{"formula": "non-crystalline Ga-Zn oxide of metal composition Ga:Zn = 5:1", "case": "Ga atom (bonded to 4 O; 3.17 Å from the defect) at an O vacancy holding two H (charge +2; as one H on metal and a hydroxyl; the missing O was bonded to 3 Ga; nearest metals Ga at 1.9 Å, Ga at 2.0 Å, Ga at 2.1 Å, Zn at 3.0 Å and Ga at 3.1 Å)", "xc": "LAK on r²SCAN geometries", "remark": "such values missed their lab check; a learned potential made the glass", "quadrupole coupling C_Q of ⁷¹Ga [MHz]": -8.0}
{"formula": "bilayer of a-HfO2 on top of a-In2O3", "case": "added F atom (bonded to 2 Hf at 2.11 Å with an angle of 139°; 5.5 Å into the amorphous HfO2 from the interface) at an O vacancy with added F (charge +1; 5.5 Å into the amorphous HfO2 from the interface) in a stack", "xc": "HSE06 hybrid DFT", "remark": "one small model of the interface", "intrinsic-atomic-orbital (IAO) charge of F (ground state) [e]": -0.48}
{"formula": "α-cristobalite SiO2(101) with 4.9 single silanols per nm²", "case": "band of the O-H stretch of OH bonded to Si (one mode per cell) at the reacting site after the step O-H* + SiH2I2 → O-SiH2I* + HI, 1.6 nm² cell", "xc": "GGA-PBEsol", "remark": "not checked against measurements; the product may have lower forms; rough, from few k-points", "infrared intensity (per cell, summed over both in-plane directions) [km/mol]": 1.8}
{"formula": "wurtzite AlN", "sg": "P63mc", "case": "W(Al), charge +2, spin 1/2, about Cs symmetry", "xc": "r²SCAN on HSE06 geometries", "net spin on all the Al atoms [electrons]": 0.09, "net spin on all the N atoms [electrons]": 0.22, "net spin on all the W atoms [electrons]": 0.69}
{"formula": "a free-standing (100) film of 6 cation layers cut from antipolar orthorhombic (Pbca) Hf0.5Zr0.5O2", "case": "indexed on a 10.0 × 5.2 × 5.1 Å cell, Hf and Zr in alternate planes, with 2 × (O added as a peroxide) on each face per 27 Å² cell", "xc": "PBEsol on r²SCAN+rVV10 geometries", "remark": "not checked against measurements; the bare film is only metastable", "energy change from the bare film (per O added as a peroxide, taking up O2, negative if favorable) [eV]": 0.039}
{"formula": "PtAl2", "sg": "Fm-3m", "case": "free-standing 0.76 nm diameter [110] nanowire, 11 atoms per repeat, as Al7Pt4", "xc": "PBEsol on rescaled r²SCAN geometries", "remark": "run without spin, though it may be magnetic", "density of states at the Fermi level [states/(eV atom)]": 1.05}
{"formula": "reaction Ru(tmm)(CO)3* → Ru(CO)3* + tmm* on Al/Ru-terminated RuAl(110)", "case": "tmm: trimethylenemethane", "xc": "harmonic transition-state theory on rev-vdW-DF2", "remark": "this method missed its lab check on barriers; DFT didn't follow the whole path", "log10 of the backward rate constant in s⁻¹ (300 °C, per site at unit coverages)": 1.6, "log10 of the reaction probability per collision from the gas (300 °C)": 0.0}
{"formula": "a regular Si-Si bond with added Cl near the interface of Si4O5N2 on Si(001)", "case": "1.0 Å into the Si from interface 1", "xc": "HISS", "remark": "one site in one model; not checked against measurements", "binding energy (positive if bound) relative to a free Cl atom (Fermi level at the VBM of Si) [eV]": 2.63, "binding energy (positive if bound) relative to a free Cl atom (Fermi level at mid-gap of Si) [eV]": 1.93}
{"formula": "stepped Nb(110) surface with a single In adatom at a close-packed step", "xc": "RPBE", "remark": "the slab's magnetism may be an artefact", "energy at the step's foot relative to the terrace [eV]": -0.705}
{"formula": "amorphous InGaZnO_x (In/Ga/Zn molar ratio 2/1/1)", "case": "O atom (neighbours Ga at 1.90 Å (which has 4 O), In at 2.11 Å (5 O), In at 2.21 Å (6 O), Zn at 2.25 Å (5 O); 3.72 Å from the defect) at an O vacancy (charge 0; the missing O was bonded to 2 In, 1 Ga and 1 Zn; nearest metals Ga at 2.2 Å, Zn at 2.2 Å, In at 2.3 Å, In at 2.6 Å and In at 3.0 Å)", "xc": "r²SCAN ΔSCF", "remark": "not checked against measurements; a learned potential made the glass; includes a lasting rearrangement of the glass", "core-level O 1s binding-energy shift (relative to its element's mean in the defect-free film) [eV]": 0.66}
{"formula": "O-substituted BP (F-43m, P-site dopant fraction 3.12%, dopant concentration 1.3×10²¹ cm⁻³)", "case": "periodic array of neutral dopants, at the undoped r2SCAN lattice, site symmetry 3m, no spin-orbit coupling", "xc": "r2SCAN meta-GGA", "remark": "not checked against measurements", "dopant scattering potential for electrons (rms matrix element times cell volume, between states 0.69 Å⁻¹ apart and 0.04 eV from the band edge) [eV Å³]": 93}
{"formula": "amorphous InGaZnO_x (In/Ga/Zn molar ratio 2/3/1)", "case": "Ga atom (bonded to 4 O; 2.99 Å from the defect) at interstitial H (charge +1; as a hydroxyl; nearest metals Ga at 2.3 Å, Ga at 2.6 Å, In at 2.6 Å, In at 3.0 Å and Ga at 3.0 Å)", "xc": "r2SCAN meta-GGA", "remark": "such values missed their lab check; a learned potential made the glass; the sign means little, as η is near 1", "quadrupole coupling C_Q of ⁷¹Ga [MHz]": 8.1, "field-gradient asymmetry η": 0.96}
{"formula": "beta-Si3N4", "case": "Os(Si), charge -1, spin 1/2, about Cs symmetry, nucleus: Si with 4 N at 1.66 to 1.75 Å, 3.09 Å from the atom with the most spin, mean of 2 alike", "xc": "PBEsol on HSE06 geometries", "net spin on the atom (in its Voronoi cell) [electrons]": 0.018}
{"formula": "SiF2N(CH3)2* → N(CH3)2* + SiF2* on Si/Ti-terminated Ti5Si3(0001)", "xc": "harmonic transition-state theory on optB88-vdW//rev-vdW-DF2", "remark": "the same calculation in rev-vdW-DF2 missed its lab check on barriers; the program warned about an electronic state; the barrier may be too low, as DFT didn't follow the whole path", "log10 of the forward rate constant in s⁻¹ (200 °C)": 0.4, "log10 of the forward rate constant in s⁻¹ (300 °C)": 2.7, "log10 of the forward rate constant in s⁻¹ (400 °C)": 4.2, "log10 of the backward rate constant in s⁻¹ (300 °C, per site at unit coverages)": 2.8}
{"formula": "amorphous InGaZnO_x (In/Ga/Zn molar ratio 1/3/2)", "case": "metal with a share of the trapped electrons at an O vacancy (charge 0)", "xc": "HSE06 ΔSCF on r²SCAN geometries", "remark": "not checked against measurements; a learned potential made the glass; some sites include a lasting rearrangement of the glass", "core-level In 3d binding-energy shift (relative to its element's mean in the defect-free film, mean over 15 sites where that is In) [eV]": -0.39, "core-level In 3d binding-energy shift (relative to its element's mean in the defect-free film, lowest of 15 sites where that is In) [eV]": -0.74, "core-level In 3d binding-energy shift (relative to its element's mean in the defect-free film, highest of 15 sites where that is In) [eV]": 0.05, "scatter (1σ) of the core-level In 3d binding-energy shift (over 15 sites where that is In) [eV]": 0.24, "core-level In 3d binding-energy shift (relative to its element's mean in the defect-free film, mean over the 6 sites where it's bonded to 3 O) [eV]": -0.40, "core-level In 3d binding-energy shift (relative to its element's mean in the defect-free film, mean over the 7 sites where it's bonded to 4 O) [eV]": -0.34}
{"formula": "bilayer of boron phosphide on MoSSe (S-Mo-Se from the bottom) midway between AbA Ba and AbA Cb stacking", "case": "sites lettered from the bottom, anions in capitals, strained to a common lattice", "xc": "rev-vdW-DF2", "remark": "not checked against measurements; sensitive to the choice of valence shells", "energy relative to AbA Ba stacking [meV per unit cell]": -3.68, "interlayer spacing between the facing atomic planes [Å]": 3.506}